DFT results

intermetallic Fe2CoPd2 (I4mm) by EAM (force field) => elastic modulus C44 100.9 GPa
zirconium iron germanide (ZrFe6Ge6) (P6/mmm) by TPSS => magnetic moment per atom 0.92 μB per atom
shandite-type SnInCo3S2, -1.5% isotropic strain within the (11-20) plane by PBE => elastic strain energy 5.008 meV per atom, mean in-plane normal stress in the tension-positive convention -3.295 GPa
calcium chloride (Fm-3m), +3% isotropic strain within the (001) plane by HSE06+D3(BJ) => calculated electronic band gap 6.11 eV; vs measured: unstrained CaCl2 (Pnnm): band gap = 10.5 eV (single crystal, XPS and quantum yield)